Calculated properties

Crystal & Symmetry & Case & Method & Result \\
\hline
rhombohedral RbWCl$_6$ & R-3m, No. 166 & (11-20) surface plane, 9.5 Å thick film & r²SCAN & average nearest-neighbor distance 2.461 Å; vertical distance between the film's topmost and bottommost nuclei 8.150 Å; minimum nearest-neighbour distance 2.311 Å \\
Mn$_3$Sn & - & (10-10) slab, ca. 9 Å thick, outermost tin exchanged for lead & BEEF-vdW & calculated energy band gap 0.00 eV \\
tetragonal ordered Hg$_{0.2}$Zn$_{0.8}$Te & I-4m2, No. 119 & - & WC & calculated minimum direct band gap 0.717 eV \\
tetragonal V$_7$Co & I4/mmm, No. 139 & - & DFT-LDA & DOS within ~0.2 eV of E$_F$ 0.916 states/eV per atom \\